{"compound": "LiNa2F3", "space_group": "P-3m1", "system": "neutral Na-site vacancy (VNa), supercell of 24 atoms", "method": "SCAN", "net μ_spin per cell [μB]": 1, "max. atomic spin moment m_s [μB]": 0.124}
{"compound": "wurtzite carborundum", "system": "Ga incorporated on the Si sublattice (GaSi), sublattice concentration 1/18", "method": "r²SCAN+D3(BJ)", "remark": "doubtful", "net μ_spin per cell [μB]": 0.333, "max. atomic spin moment m_s [μB]": 0.031}
{"compound": "ordered Sn0.75Ge0.25O2", "space_group": "Pmm2", "system": "neutral Sn-site vacancy (VSn) (site 6 of 6), supercell of 24 atoms", "method": "DFT (PBE)", "net μ_spin per cell [μB]": 4, "max. atomic spin moment m_s [μB]": 0.623}
{"compound": "AlB3N4", "space_group": "Amm2", "system": "neutral B vacancy (site 1 of 2), 48-atom cell", "method": "DFT (PBEsol)", "net μ_spin per cell [μB]": 3, "max. atomic spin moment m_s [μB]": 0.381}
{"compound": "cubic BaF2", "space_group": "Fm-3m", "system": "Y substituting for Ba, 1 in 8", "method": "vdW-DF-C09", "remark": "doubtful", "net μ_spin per cell [μB]": 0.111, "max. atomic spin moment m_s [μB]": 0.006}
{"compound": "ordered Cd0.75Zn0.25S", "space_group": "P3m1", "system": "P incorporated on the S sublattice (PS) (site 1 of 4), (0001) biaxial strain ε_∥ = -2.4% (ordered-cell indexing), 6.25% P", "method": "revPBE", "remark": "doubtful: the moment doesn't fit the electron count, so bands are partly filled on this k-mesh", "net μ_spin per cell [μB]": 0.774, "max. atomic spin moment m_s [μB]": 0.393}
{"compound": "TlCl (thallium monochloride)", "space_group": "Fm-3m", "system": "S incorporated on the Cl sublattice (SCl), sublattice concentration 1/16", "method": "DFT (PBE)", "remark": "doubtful", "net μ_spin per cell [μB]": 0.248, "max. atomic spin moment m_s [μB]": 0.086}
{"compound": "K2Sb2ZrS6", "space_group": "P-3", "system": "neutral S-on-Sb antisite, 33-atom cell", "method": "DFT (PBEsol)", "net μ_spin per cell [μB]": 1, "max. atomic spin moment m_s [μB]": 0.172}
{"compound": "ZnS (zinc monosulfide)", "space_group": "Imm2", "system": "neutral H interstitial (H_i), biaxially strained by +0.75% in the (110) plane, cell of 32 atoms", "method": "DFT (PBEsol)", "net μ_spin per cell [μB]": 0.926, "max. atomic spin moment m_s [μB]": 0.187}
{"compound": "ordered GaTe0.25Se0.5S0.25", "space_group": "P3m1", "system": "Bi incorporated on the Te sublattice (BiTe), sublattice concentration 1/4", "method": "PBEsol+D3(BJ)", "remark": "doubtful: the moment doesn't fit the electron count, so bands are partly filled on this k-mesh", "net μ_spin per cell [μB]": 0.563, "max. atomic spin moment m_s [μB]": 0.103}
{"compound": "Ba2AlTaO6 (barium aluminum tantalate)", "space_group": "Fm-3m", "system": "Hf incorporated on the Al sublattice (HfAl), sublattice concentration 1/4", "method": "DFT-LDA", "remark": "doubtful", "net μ_spin per cell [μB]": 0.048, "max. atomic spin moment m_s [μB]": 0.009}
{"compound": "ilmenite-type lithium metatantalate", "system": "W incorporated on the Ta sublattice (WTa), 25% W-doped", "method": "DFT (PBE)", "net μ_spin per cell [μB]": 0.998, "max. atomic spin moment m_s [μB]": 0.648}
{"compound": "Ta2ZrCaO8", "space_group": "C2", "system": "neutral Ta-site vacancy (VTa) (site 2 of 2), supercell of 24 atoms", "method": "r2SCAN meta-GGA", "remark": "doubtful", "net μ_spin per cell [μB]": 4.998, "max. atomic spin moment m_s [μB]": 0.931}
{"compound": "Si2GeN4", "space_group": "P21/m", "system": "C substituting for N (site 2 of 4), 1 in 16", "method": "PBE0@PBE", "remark": "doubtful", "net μ_spin per cell [μB]": 1}
{"compound": "ordered LaGa0.5Al0.5O3", "space_group": "R-3", "system": "Ba incorporated on the La sublattice (BaLa), sublattice concentration 1/6", "method": "DFT (PBE)", "remark": "doubtful", "net μ_spin per cell [μB]": 0.997, "max. atomic spin moment m_s [μB]": 0.138}
{"compound": "monoclinic lanthanum orthotantalate", "system": "neutral Ta-site vacancy (VTa), supercell of 24 atoms", "method": "LAK", "net μ_spin per cell [μB]": 1, "max. atomic spin moment m_s [μB]": 0.376}